Calculated properties

Formula	Case	Theory	Result
reactant complex of the gas-phase ligand exchange TiCpCl3 + AlCl3 → TiCl4 + AlCpCl2	singlet state	ωB97X-D3(BJ)	scissile Ti–C bond distance 2.30 angstrom; Mayer bond order of the Ti–C bond broken in the reaction 2.31; scissile Al–Cl bond distance 2.11 angstrom; Mayer bond order of the Al–Cl bond broken in the reaction 1.11; Ti-Cl bond distance (bond that forms during the reaction) 3.85 angstrom; Mayer bond order of the Ti–Cl bond formed in the reaction 0.04
transition structure for the gas-phase insertion reaction between Ti(CH3)Cl3 and SiCl2 to give Ti(SiCl2CH3)Cl3	S = 0 pathway	ωB97X-D3(BJ)	r_Ti–C (breaking bond) 2.03 angstrom; Mayer bond order (MBO) of the Ti–C bond being broken 1.17; d(Ti–Si) of the forming bond 3.44 angstrom; Mayer bond order between the bond-forming Ti and Si atoms 0.10; d(Si–C) of the forming bond 3.33 angstrom; Mayer bond order between the bond-forming Si and C atoms 0.00
Ti(CH3)Cl3 + SiH2Cl2 → Ti(SiHCl2)Cl3 + CH4 (silylation, gas phase)	-	ωB97X-D3(BJ)	reacting Ti-C bond length in reactant 1 2.01 angstrom; Ti-C Mayer BO (reacting bond, reactant 1) 1.20; Hirshfeld charge q_Ti in reactant 1 0.45 e; d(H–Si) of the reacting bond in the second reactant 1.47 angstrom; H-Si Mayer BO (reacting bond, reactant 2) 0.94